DFT results

* CsCl-type MgLa: GGA-PBEsol mean free path l_e of conduction electrons at 300 K 3.773 nm
* tetragonal ordered Ga0.5Al0.5P (P-4m2): GGA-PBE (remark: doubtful) electron band mass 0.41 m₀